Compound	System	Functional	Remark	Average effective coordination number of Al	Average bond length around aluminum [Å]	Mean Bader charge q_B of aluminum [e]	Distance between the closest pair of Al and H atoms [Å]	Change in bond vectors far from the dopant atoms (mean) [Å]
a free-standing (101) film of 6 cation layers cut from tetragonal (P42/nmc) HfO2	indexed on a 3.6 × 3.6 × 5.2 Å cell, with 2 H2O taken up on each face, doped with 1 Al for Hf and 1 interstitial H per 45 Å² cell, dopants in the second cation layer at the face with the lower vacuum level before doping	r2SCAN+rVV10	not checked against measurements; the doped film is only metastable	5.8	1.929	2.52	2.28	0.11